Formula & Space group & Case & Method & Remark & Result \\
\hline
Al8Mo3 & C2/m & Al vacancy, cell with β = 101° & RPBE + transition-state theory with r²SCAN vibrations & the same calculation in r2SCAN missed its lab check on diffusion in compounds; the path runs obliquely to this direction & log10 of the defect's own diffusion coefficient in cm²/s at 300 °C (along c) -11.7 \\
Si vacancy on the Si-terminated (011) surface of MnP-type IrSi & - & ideal surface with the energetically preferred termination & PBEsol + transition-state theory with r²SCAN vibrations & the same calculation in r2SCAN missed its lab check on pure metals' adatoms; the perfect crystal would probably distort at 0 K; a lower path may exist; the crystal distorts easily, so it may depend on the cell & log10 of the defect's own diffusion coefficient in cm²/s at 300 °C (along [100]) -24.2 \\
the Mo vacancy on Al/Mo-terminated A15 Mo3Al(100) & - & ideal cut, lowest-energy termination & r²SCAN + transition-state theory with r²SCAN vibrations & this method missed its lab check on pure metals' adatoms; a lower path may exist; may include the magnetism of the slab's underside; uses lower magnetic states in which it wasn't relaxed; this ideal face wouldn't be stable in equilibrium & log10 of the defect's own diffusion coefficient in cm²/s at 300 °C (along the faster of two perpendicular surface axes) -13.8; log10 of the surface mass-transport diffusivity δD in cm³/s at 100 °C (along the faster of two perpendicular surface axes, stoichiometric crystal) -42.5; log10 of the surface mass-transport diffusivity δD in cm³/s at 300 °C (along the faster of two perpendicular surface axes, stoichiometric crystal) -30.8; log10 of the surface mass-transport diffusivity δD in cm³/s at 400 °C (along the faster of two perpendicular surface axes, stoichiometric crystal) -27.5 \\
surface monovacancy on fcc Al(110) & - & ideal, unreconstructed surface & r²SCAN + transition-state theory with r²SCAN vibrations & this method missed its lab check on pure metals' adatoms; this ideal face wouldn't be stable in equilibrium & log10 of the defect's own diffusion coefficient in cm²/s at 300 °C (across [-110]) -6.2 \\
Ti adatom on the mixed Si/Ti-terminated TiSi(010) surface (FeB structure) & - & ideal, unreconstructed surface & r²SCAN + transition-state theory with r²SCAN vibrations & this method missed its lab check on pure metals' adatoms; its lowest form is Ti on Si's site plus Si adatom; may not be converged with the cell's size; uses lower magnetic states in which it wasn't relaxed; this ideal face wouldn't be stable in equilibrium & log10 of the defect's own diffusion coefficient in cm²/s at 300 °C (along [001]) -16.7; log10 of the surface mass-transport diffusivity δD in cm³/s at 100 °C (along [001], stoichiometric crystal) -46.2; log10 of the surface mass-transport diffusivity δD in cm³/s at 300 °C (along [001], stoichiometric crystal) -32.9; log10 of the surface mass-transport diffusivity δD in cm³/s at 400 °C (along [001], stoichiometric crystal) -29.3 \\
HfSi & Pnma & Hf-Si divacancy & RPBE + transition-state theory with r²SCAN vibrations & the same calculation in r2SCAN missed its lab check on diffusion in compounds; a lower path may exist & log10 of the defect's own diffusion coefficient in cm²/s at 300 °C (along c) -19.5 \\
cubic Mo3Si (trimolybdenum silicide) & Pm-3n & molybdenum–silicon divacancy & RPBE + transition-state theory with r²SCAN vibrations & the same calculation in r2SCAN missed its lab check on diffusion in compounds & log10 of the defect's own diffusion coefficient in cm²/s at 300 °C -17.5 \\
orthorhombic TiSi2 (titanium disilicide) & Cmcm & Si vacancy (V(Si)) & RPBE + transition-state theory with r²SCAN vibrations & the same calculation in r2SCAN missed its lab check on diffusion in compounds & log10 of the defect's own diffusion coefficient in cm²/s at 300 °C (along b) -15.1 \\
the Zr vacancy on Al/Zr-terminated L12 Al3Zr(100) & - & ideal cut, lowest-energy termination & r²SCAN + transition-state theory with r²SCAN vibrations & this method missed its lab check on pure metals' adatoms; may include the magnetism of the slab's underside; uses lower magnetic states in which it wasn't relaxed; an unusually large prefactor, for which the harmonic approximation is untested & log10 of the defect's own diffusion coefficient in cm²/s at 300 °C -26.0; log10 of the surface mass-transport diffusivity δD in cm³/s at 100 °C (stoichiometric crystal) -56.5; log10 of the surface mass-transport diffusivity δD in cm³/s at 300 °C (stoichiometric crystal) -39.1; log10 of the surface mass-transport diffusivity δD in cm³/s at 400 °C (stoichiometric crystal) -34.2 \\
V_Ru on hcp Ru(10-11) & - & ideal surface with the energetically preferred termination & r²SCAN + transition-state theory with r²SCAN vibrations & this method missed its lab check on pure metals' adatoms; may include the magnetism of the slab's underside; uses lower magnetic states in which it wasn't relaxed & log10 of the defect's own diffusion coefficient in cm²/s at 300 °C (across [010]) -13.3; log10 of the surface mass-transport diffusivity δD in cm³/s at 100 °C (across [010]) -44.0; log10 of the surface mass-transport diffusivity δD in cm³/s at 300 °C (across [010]) -31.5; log10 of the surface mass-transport diffusivity δD in cm³/s at 400 °C (across [010]) -28.1 \\
the Cu vacancy on fcc Cu(331) & - & ideal cut & RPBE + transition-state theory with r²SCAN vibrations & the same calculation in r2SCAN missed its lab check on pure metals' adatoms & log10 of the defect's own diffusion coefficient in cm²/s at 300 °C (across [-110]) -9.3; log10 of the surface mass-transport diffusivity δD in cm³/s at 100 °C (across [-110]) -25.7; log10 of the surface mass-transport diffusivity δD in cm³/s at 300 °C (across [-110]) -19.3; log10 of the surface mass-transport diffusivity δD in cm³/s at 400 °C (across [-110]) -17.6 \\
Al3Nb & I4/mmm & Al vacancy, D022 structure & r²SCAN + transition-state theory with r²SCAN vibrations & this method missed its lab check on diffusion in compounds & log10 of the defect's own diffusion coefficient in cm²/s at 300 °C (along c) -12.8 \\
single Au vacancy on AuAl(10-1) (P21/m phase, Al/Au termination) & - & β = 92° unit cell, ideal cut with the energetically most stable termination & PBEsol + transition-state theory with r²SCAN vibrations & the same calculation in r2SCAN missed its lab check on pure metals' adatoms; a lower path may exist; this ideal face wouldn't be stable in equilibrium & log10 of the defect's own diffusion coefficient in cm²/s at 300 °C (across [010]) -8.9; log10 of the surface mass-transport diffusivity δD in cm³/s at 100 °C (across [010], stoichiometric crystal) -30.1; log10 of the surface mass-transport diffusivity δD in cm³/s at 300 °C (across [010], stoichiometric crystal) -22.7; log10 of the surface mass-transport diffusivity δD in cm³/s at 400 °C (across [010], stoichiometric crystal) -20.7 \\
Ru adatom on the mixed Al/Ru-terminated Ru2Al3(112) surface (Os2Al3 structure) & - & ideal surface with the energetically preferred termination & RPBE + transition-state theory with r²SCAN vibrations & the same calculation in r2SCAN missed its lab check on pure metals' adatoms; a lower path may exist; uses lower magnetic states in which it wasn't relaxed; this ideal face wouldn't be stable in equilibrium & log10 of the defect's own diffusion coefficient in cm²/s at 300 °C (across [-110]) -16.1; log10 of the surface mass-transport diffusivity δD in cm³/s at 100 °C (across [-110], stoichiometric crystal) -45.2; log10 of the surface mass-transport diffusivity δD in cm³/s at 300 °C (across [-110], stoichiometric crystal) -32.7; log10 of the surface mass-transport diffusivity δD in cm³/s at 400 °C (across [-110], stoichiometric crystal) -29.3 \\
YSi & Cmcm & Y vacancy & r²SCAN + transition-state theory with r²SCAN vibrations & this method missed its lab check on diffusion in compounds; a lower path may exist & log10 of the defect's own diffusion coefficient in cm²/s at 300 °C (along b) -23.4 \\
hexagonal Al3Ir & P6_3/mmc & aluminum–iridium divacancy & RPBE + transition-state theory with r²SCAN vibrations & the same calculation in r2SCAN missed its lab check on diffusion in compounds; a lower path may exist; the crystal distorts easily, so it may depend on the cell & log10 of the defect's own diffusion coefficient in cm²/s at 300 °C (in the basal plane) -25.3 \\